Simulation summary

1. K_ad on free-standing ML 2H-MoS2: HSE lowest-energy charge state for a mid-gap Fermi level 1 e, upper limit of the stable charge-state range 1 e, minimum stable defect charge q_min 0.00 e
2. short-circuited Pd(001)/PbTiO3(001)/Pd(001) capacitor with a tetragonal P4mm film, 16 cation planes thick, ending in TiO2 below and PbO above, fcc Pd strained to fit the film, abrupt single-domain model, polarized away from the top interface: r2SCAN+rVV10 (remark: not checked against measurements; carriers spilled into the film in r2SCAN+rVV10, so barriers and fields reflect a pinned band edge, not the interface) bulk-normalized out-of-plane polarization at the film's midplane 55 %
3. NCO⁻ + SbCl2 fragmentation channel in DEA to gaseous SbCl2(NCO): CCSD(T)//ωB97X-D3(BJ) (remark: not checked against measurements) reaction threshold energy from thermochemistry at 0 K -0.17 eV
4. abstraction reaction Al(CH3)3 + H → Al(CH2)(CH3)2 + H2 in the gas phase: PW6B95-D3(BJ)//ωB97X-D3(BJ) (remark: the same calculation in ωB97M-V missed its lab check on activation energies) activation enthalpy at 298 K relative to the separated reactants on the doublet surface 19.5 kJ mol⁻¹
5. pristine copper (111) substrate, O atom (in O3Ru; bonded to Ru, and to 3 Cu of the surface; one of 2 alike) of the adsorbed product of the step RuO4 → RuO3* + O*, θ = 1.14 nm⁻²: PBEsol ΔSCF on r2SCAN+rVV10 geometries (remark: not checked against measurements; the product may have lower forms) ΔBE(O 1s) vs. O bonded to Ru in RuO4(g) (adsorbate-free surface work function Φ added) -4.37 eV
6. carbon on oxygen's site in a stack of monoclinic HfO2(001) sandwiched between TaC(001) electrodes, at interface 1, 1.3 Å away from the last atomic plane of the electrode, bonded to 2×Hf and 1×Ta, 7.5×10¹³ cm⁻²: r²SCAN (remark: one site in one model; the defect moves or rebonds away from this site; another form of the defect shifts it differently; only its sign was checked against measurements) shift in electron barrier height (positive if the EWF increases) 0.04 eV
7. LiIrIn2 [Fm-3m], r2SCAN-optimized geometry: PBEsol + Boltzmann transport with a constant mean free path (remark: not checked against measurements) transverse orbital magnetoresistance Δρ/ρ at Bλ = 100 T nm (averaged over three axes) 0.39 %, transverse orbital magnetoresistance Δρ/ρ at Bλ = 1000 T nm (averaged over three axes) 15 %, longitudinal orbital MR (three-axis average, field × mean free path = 100 T nm) 0.33 %, longitudinal orbital MR (three-axis average, field × mean free path = 1000 T nm) 11 %
8. slab of Si(111) whose top-layer atoms are each capped with one H, etch step (*Si)SiH2(OH) + H2O(g) → *SiH + SiH2(OH)2(g) (H2O breaking the last Si-Si back bond), supercell cross-section 1.15 nm²: HSE06-D3(BJ)//r2SCAN+rVV10 with a CCSD(T) cluster correction (remark: r2SCAN+rVV10 missed its lab check on barriers) ΔE‡ relative to the adsorbed reactants 1.51 eV, ΔETS vs. isolated reactants 1.18 eV, ΔE‡_rev (adsorbed products → TS) 2.16 eV
9. pristine ruthenium (0001) substrate, F atom (bonded to S, and to Ru of the surface; one of 2 alike) of intact adsorbed SF4, θ = 0.99 nm⁻²: r2SCAN ΔSCF on r2SCAN+rVV10 geometries (remark: its lab check passed, but had no case like this; at best metastable, as a reacted form is lower) F 1s core-electron binding energy (CEBE) from EF on a scale anchored to one measured line 683.82 eV
10. single Bi atom on free-standing ML h-BN with an B-rich 5-7 tilt grain boundary (B-B bonds, misorientation 21.8°): HSE06+rVV10 on r2SCAN+rVV10 geometries (remark: the same calculation in r2SCAN+rVV10 missed its lab check) maximum binding energy over all sites, relative to the free atom (positive = bound) 0.28 eV, saddle-point energy for permeation relative to the free atom 7.55 eV, lowest-energy-site energy with respect to an adatom on the pristine monolayer -0.10 eV, transition-state energy for passing through the sheet, relative to an adatom on the pristine sheet 7.73 eV
11. β-Ga2O3:Al (C2/m) with [Al] = 3.2×10²¹ cm⁻³ (8.33% of the Ga sites), periodic array of neutral dopants, site beside 6 O, at the undoped r2SCAN lattice, a competing form, moved to the site beside 4 O, site symmetry m: r²SCAN (remark: not checked against measurements) energy relative to the preferred form with site symmetry m 0.07 eV, mean nearest-neighbour distance of aluminum 1.780 Å, minimum nearest-neighbour distance of Al 1.768 Å, longest first-neighbour distance around the aluminum atom 1.809 Å, off-centre displacement of aluminum 0.00 Å
12. O-site N dopant in low-density a-InGaZnO4 (5.53 g/cc), parent site O, CN = 3: Zn (1.96 Å), In (2.05 Å), In (2.07 Å): HSE06 (relaxed in HSE06) (remark: a learned potential made the glass; not checked against measurements, and a related check on crystals missed; one site in one model) reaction energy for filling the oxygen vacancy with ½N2 (charge state 0 → -1, Fermi level at the CBM, negative if favorable) 0.54 eV, reaction energy for filling the oxygen vacancy with ½N2 (charge state +2 → -1, Fermi level at the CBM, negative if favorable) -0.47 eV